Computed values

Task: estimate the HSE03 result for PdTiZr (P4/nmm, No. 129).
Answer: DOS within ~0.2 eV of E$_{F}$ 0.664 states/eV per atom

Q: What does TPSSh give for ordered Rb$_{0.5}$K$_{0.5}$CaAs (P4mm, No. 99)?
A: The calculated E$_{gap}$ is 1.93 eV.

Task: estimate the r2SCAN+D3(BJ) result for ordered PtSe$_{1.5}$Te$_{0.5}$ (P3m1, No. 156) (uniaxially strained by -2% along [1$\bar{1}$00]).
Answer: cell volume per atom 21.7 A^3/atom

Q: What does hybrid DFT (HSE06) give for AuBaGeSi$_{2}$ (I4mm, No. 107)?
A: The bulk modulus B$_{0}$ is 73 GPa.

Q: What does DFT (r2SCAN) give for Cu$_{2}$Pd (C2/m, No. 12) (uniaxially strained by -1.2% along [100])?
A: The lattice constant a is 7.929 Å, the unit-cell parameter b is 3.818 Å, the length of lattice vector c is 5.183 Å, the ρ is 10.20 g/cm³, the mean nearest-neighbor separation is 2.550 Å and the shortest Cu nearest-neighbour distance is 2.543 Å.

Q: What does DFT (r2SCAN) give for Ag$_{2}$CdSeSiTe$_{3}$ (Cm, No. 8) (remark: without LO-TO splitting)?
A: The maximum zone-center phonon frequency (no LO-TO splitting) is 373 cm⁻¹.

Q: What does hybrid DFT (HSE06) give for Mo$_{2}$Si (I4/mcm, No. 140)?
A: The cell volume per atom is 14.2 A^3/atom.

Q: What does LAK give for AgAu$_{6}$LiZn$_{4}$ (I4/mmm, No. 139) (remark: doubtful: it includes the strain energy of another functional's geometry)?
A: The E$_{mix}$ (ref. Au$_{3}$AgZn$_{2}$ and Au$_{3}$LiZn$_{2}$, both P4/mmm) is 5.939 meV/atom.

Task: estimate the DFT (PBEsol) result for AtPZn$_{2}$ (I$\bar{4}$2d, No. 122).
Answer: calculated E$_{gap}$ 1.18 eV

Task: estimate the HSE12s result for ordered MgSb$_{1.5}$As$_{0.5}$ (C2, No. 5) (remark: doubtful).
Answer: hole effective mass (harmonic mean over directions) 0.224 m_e

Task: estimate the hybrid DFT (HSE06) result for α-VIr (Cmmm) (-1.2% uniaxial strain along [010]) (remark: without LO-TO splitting).
Answer: maximum zone-center phonon frequency (no LO-TO splitting) 395 cm⁻¹

Q: What does DFT (PBEsol) give for ordered ZnAl$_{0.25}$Ga$_{0.75}$PO (P1, No. 1)?
A: The hole effective mass (harmonic mean over directions) is 1.037 m_e, the Voigt–Reuss–Hill shear modulus is 42.86 GPa, the E$_{VRH}$ is 112.3 GPa, the frequency of the highest optical mode at Γ in the computed cell is 622.4 cm⁻¹, the E$_{mix}$ (ref. ZnGaPO and ZnAlPO, both Pca21) is 0.229 meV/atom and the Poisson's ratio from the Hill-averaged bulk and shear moduli is 0.310.

Q: What does r2SCAN+D3(BJ)-ATM give for Na2Li2TiO4 (C2/m) (remark: doubtful)?
A: The m$_{e}$* is 1.90 m_e.

Q: What does MACE-MPA-0+D3(BJ) (machine-learned potential) give for ordered Mg$_{0.25}$Cd$_{0.5}$Hg$_{0.25}$Se$_{0.25}$Te$_{0.75}$ (Cm, No. 8)?
A: The bulk modulus B$_{0}$ is 40 GPa.

Q: What does rev-vdW-DF2 give for Li$_{2}$SSnTe$_{2}$ (P3m1, No. 156)?
A: The DOS within ~0.2 eV of E$_{F}$ is 0.549 states/eV per atom.

Q: What does PET-OMat-S (machine-learned potential) give for Ca4TaNbAs6 (C2)?
A: The wavenumber of the lowest-lying optical phonon at the Brillouin zone centre (negative if imaginary) is 54.54 cm⁻¹.

Task: estimate the hybrid DFT (HSE06) result for CuAl2AsS2 (I-4m2) (on the lattice of CuGa2AsS2).
Answer: calculated minimum direct band gap 1.998 eV

Task: estimate the DFT (r2SCAN) result for Bi$_{2}$LaLi (P4/nmm, No. 129) (same cell size and shape as LaPdBi$_{2}$).
Answer: wavenumber of the lowest-lying optical phonon at the Brillouin zone centre (negative if imaginary) 46.57 cm⁻¹

Q: What does DFT (PBEsol) give for GaO (Immm, No. 71) (at 2 GPa)?
A: The cell volume per atom is 13.2 A^3/atom.

Task: estimate the DFT (r2SCAN) result for Ge$_{2}$TaTiV$_{2}$ (P4mm, No. 99).
Answer: lattice constant a 3.573 Å, length of lattice vector c 7.070 Å, ρ 8.755 g/cm³ and mean nearest-neighbor separation 2.575 Å

Task: estimate the hybrid DFT (HSE06) result for AuCuHgSiS4 (I-4).
Answer: calculated minimum direct band gap 1.198 eV and hole effective mass (harmonic mean over directions) 0.415 m_e

Task: estimate the SOGGA11 result for CaGeO$_{6}$Se (P312, No. 149) (remark: doubtful: it includes the strain energy of another functional's geometry).
Answer: formation enthalpy -1.32 eV per atom

Task: estimate the PET-MAD-S 1.6 (machine-learned potential) result for CaHfNa$_{2}$Te$_{4}$ (P2/m, No. 10) (at 6 GPa).
Answer: cell volume per atom 26.4 A^3/atom

Q: What does hybrid DFT (HSE06) give for Ti2SbP (P63/mmc) (on the lattice of Zr2SbP)?
A: The calculated E$_{gap}$ is 0.00 eV.

Q: What does PET-OMat-S (machine-learned potential) give for ordered HfSn$_{0.5}$Si$_{0.5}$O$_{4}$ (Cmm2, No. 35) (same cell size and shape as Hf$_{2}$SnTiO$_{8}$) (remark: without LO-TO splitting)?
A: The maximum zone-center phonon frequency (no LO-TO splitting) is 715 cm⁻¹.

Q: What does DFT (r2SCAN) give for AuBa$_{2}$Pt (Amm2, No. 38) (at 1.5 GPa)?
A: The cell volume per atom is 30.5 A^3/atom.

Task: estimate the DFT (PBEsol) result for AsIn$_{3}$P$_{2}$ (Pmm2, No. 25).
Answer: calculated E$_{gap}$ 0.20 eV

Task: estimate the hybrid DFT (HSE06) result for WCo3Al2 (P4/mmm) (-0.75% biaxial strain in the (001) plane).
Answer: DOS within ~0.2 eV of E$_{F}$ 0.153 states/eV per atom, ΔE vs. the undeformed cell 2.119 meV/atom and average in-plane normal stress (+ tensile, − compressive) -3.996 GPa

Task: estimate the MS-PBEl result for MoNb$_{2}$V (F$\bar{4}$3m, No. 216).
Answer: DOS within ~0.2 eV of E$_{F}$ 1.161 states/eV per atom and mean Fermi velocity ⟨v$_{F}$⟩ 4.949 10⁵ m/s

Q: What does DFT (r2SCAN) give for Al3N2Sb (P3m1) (on the lattice of Al3N2As) (remark: without LO-TO splitting)?
A: The maximum zone-center phonon frequency (no LO-TO splitting) is 788 cm⁻¹.

Task: estimate the DFT (r2SCAN) result for ordered In$_{0.6}$Al$_{0.4}$P$_{0.2}$As$_{0.8}$ (R3m, No. 160).
Answer: cell volume per atom 25.6 A^3/atom

Task: estimate the DFT (PBEsol) result for MgO$_{4}$Se (Pmn2$_{1}$, No. 31).
Answer: static relative permittivity 7.3